Q: What does r2SCAN give for an O atom (bonded to 2 In and 2 Ga; 2.85 Å from the defect) at an O vacancy holding one H (charge +1; as H on metal; the missing O was bonded to 2 In and 1 Zn; nearest metals In at 2.1 Å, In at 2.1 Å, Zn at 2.7 Å, Zn at 3.6 Å and Zn at 3.6 Å) in amorphous InGaZnO4 of low density (5.53 g/cm³) (remark: such values missed their lab check; a learned potential made the glass; the sign means little, as η is near 1)?
A: The quadrupole coupling C_Q of ¹⁷O is 2.48 MHz and the field-gradient asymmetry η is 1.

Task: estimate the r²SCAN+rVV10//rev-vdW-DF2 result for CHNH2* dissociation into NH2* and CH* on Ni(111) (remark: not checked against measurements).
Answer: reaction energy (each species adsorbed separately) -0.50 eV

Task: estimate the ωB97X-D3(BJ) result for gaseous BOBr⁺ (doublet, cation of: bromooxoboron).
Answer: Hirshfeld charge on the B atom 0.49 e, Hirshfeld charge on the O atom 0.03 e, Hirshfeld charge on the Br atom 0.48 e, Hirshfeld spin population on the B atom -0.01, Hirshfeld spin population on the O atom 0.75 and Hirshfeld spin population on the Br atom 0.26

Q: What does transition-state theory on r²SCAN+rVV10 (no better than guessing on published processes) give for the initial uptake of bis(ethylcyclopentadienyl)ruthenium after the inhibitor (dimethylamino)trimethylsilane (100 Pa; a layer with a one-molecule gap in each cell wherever it stays, which leaves SiOCH with none) on TiN(111), with a full layer of O in the places of the next N, and H on one O in three versus methylated amorphous SiO2 (a model of SiOCH), with 2.8 Si-CH3 and 1.4 OH per nm² (precursor at 10 Pa) (remark: this method missed its lab check on sticking probabilities; first steps on ideal surfaces, not a film's selectivity; one patch of a glass that a learned potential made; the slab may have a lower form; this approach missed its lab check on selectivity; uptake on SiOCH may be too high; uptake on oxidised TiN is rough)?
A: The log10 of the uptake rate on oxidised TiN over that on SiOCH (250 °C) is 4.3 and the log10 of the uptake rate on oxidised TiN over that on SiOCH (350 °C) is 2.8.